DFT results

We ran rVV10 on Ag2GeSSe2 (space group Cmc21) (remark: doubtful: it includes the strain energy of another functional's geometry) and found that its formation energy per atom is -0.17 eV atom⁻¹.
When ZrNiSi (zirconium nickel silicide) (space group P$\bar{6}$2m) is calculated with DFT (PBEsol), the formation energy per atom is -0.91 eV atom⁻¹.
We ran DFT (LDA) on FeNiPt$_{6}$ intermetallic (space group I4/mmm) (remark: doubtful: it includes the strain energy of another functional's geometry) and found that its formation energy per atom is -0.08 eV atom⁻¹.
We ran rVV10 on C$_{18}$H$_{10}$O$_{4}$ (space group P$\bar{1}$) and found that its formation energy per atom is -0.28 eV atom⁻¹.
When Sc$_{3}$AsSeS (space group Imm2) is calculated with hybrid DFT (HSE06) (remark: doubtful: it includes the strain energy of another functional's geometry), the formation energy per atom is -1.82 eV atom⁻¹.
When VNb2Pt2S10 (space group P-3m1) is calculated with r2SCAN+D3(BJ), the formation energy per atom is -0.89 eV atom⁻¹.
We ran optB88-vdW on Zr5Sb (space group Cmmm) (remark: doubtful: it includes the strain energy of another functional's geometry) and found that its formation energy per atom is -0.25 eV atom⁻¹.
We ran HSE06+D3(BJ) on Li$_{2}$PdBr$_{6}$ (lithium palladium bromide) (space group R$\bar{3}$) and found that its formation energy per atom is -1.12 eV atom⁻¹.
When SrNiCuZn intermetallic (space group R3m) is calculated with hybrid DFT (HSE06), the formation energy per atom is -0.15 eV atom⁻¹.
We ran DFT (PBEsol) on TiRu$_{5}$CoAl$_{5}$ intermetallic (space group I$\bar{4}$m2) and found that its formation energy per atom is -0.67 eV atom⁻¹.
When EuMg2Ag4 (space group I4/mmm) is calculated with DFT (r2SCAN), the formation energy per atom is -0.26 eV atom⁻¹.
When RuPt$_{3}$Ni$_{4}$Ge$_{4}$ (ruthenium platinum nickel germanide) (space group P3m1) is calculated with TM (remark: doubtful: it includes the strain energy of another functional's geometry), the formation energy per atom is -0.26 eV atom⁻¹.
We ran rev-vdW-DF2 on Cd$_{5}$Sn$_{3}$ intermetallic (space group P4/mmm) and found that its formation energy per atom is 0.06 eV atom⁻¹.
When strontium zinc oxide (SrZnO$_{2}$) (space group Cmcm) is calculated with hybrid DFT (HSE06) (remark: doubtful: it includes the strain energy of another functional's geometry), the formation energy per atom is -2.15 eV atom⁻¹.
When PbSi6C3Ge4 (space group R3m) is calculated with SCAN (remark: doubtful: it includes the strain energy of another functional's geometry), the formation energy per atom is 0.43 eV atom⁻¹.
We ran SevenNet-l3i5 (machine-learned potential) on Fe$_{3}$PtNi$_{2}$ intermetallic (space group P3m1) and found that its formation energy per atom is 0.04 eV atom⁻¹.
We ran SG4 on B$_{4}$AlP$_{3}$Sb$_{2}$ (space group Imm2) (remark: doubtful: it includes the strain energy of another functional's geometry) and found that its formation energy per atom is 0.08 eV atom⁻¹.
We ran r2SCAN+D3(BJ) on C$_{6}$H$_{8}$B$_{2}$Te$_{4}$ (space group P$\bar{1}$) and found that its formation energy per atom is 0.10 eV atom⁻¹.
We ran vdW-DF-cx on BaSr$_{4}$Y$_{4}$ intermetallic (space group I4/mmm) and found that its formation energy per atom is 0.18 eV atom⁻¹.
When ScNiNS (space group P4/mmm) is calculated with PET-OMat-S (machine-learned potential), the formation energy per atom is -0.85 eV atom⁻¹.
When K$_{2}$NaAg$_{3}$C$_{6}$ (potassium sodium silver carbide) (space group C2/m) is calculated with MACE-MPA-0 (machine-learned potential), the formation energy per atom is 0.31 eV atom⁻¹.
When La2Pt3ZnSn4 (space group P-4m2) is calculated with OFR2 (remark: doubtful: it includes the strain energy of another functional's geometry), the formation energy per atom is -0.86 eV atom⁻¹.
When Ta2Al3Ti2 (space group R-3m) is calculated with PET-OMat-S (machine-learned potential), the formation energy per atom is -0.09 eV atom⁻¹.
We ran DFT (PBEsol) on Ta$_{2}$SnSi$_{3}$C$_{6}$ (space group P1) and found that its formation energy per atom is 0.56 eV atom⁻¹.
When RbSrSb (rubidium strontium antimonide) (space group P6$_{3}$/mmc) is calculated with DFT (PBEsol), the formation energy per atom is -0.75 eV atom⁻¹.
We ran DFT (r2SCAN) on Si$_{2}$CSn (space group Pmm2) and found that its formation energy per atom is 0.88 eV atom⁻¹.
When SrRhGaO6 (space group P312) is calculated with hybrid DFT (HSE06) (remark: doubtful: it includes the strain energy of another functional's geometry), the formation energy per atom is -1.18 eV atom⁻¹.
When MgHgPt$_{3}$Si (magnesium mercury platinum silicide) (space group R3m) is calculated with DFT (PBEsol), the formation energy per atom is -0.58 eV atom⁻¹.
When Hf$_{2}$Sn intermetallic (space group I4/mcm) is calculated with PET-OMAD-S (machine-learned potential), the formation energy per atom is -0.37 eV atom⁻¹.
We ran SOGGA on La$_{3}$LuCo$_{4}$Sn$_{2}$ intermetallic (space group Amm2) (remark: doubtful: it includes the strain energy of another functional's geometry) and found that its formation energy per atom is -0.32 eV atom⁻¹.
We ran BEEF-vdW on Hf$_{7}$ZrC$_{2}$N$_{2}$ (space group Pmm2) and found that its formation energy per atom is -0.92 eV atom⁻¹.
We ran DFT (PBEsol) on CoCu2In4 (space group R-3m) and found that its formation energy per atom is 0.22 eV atom⁻¹.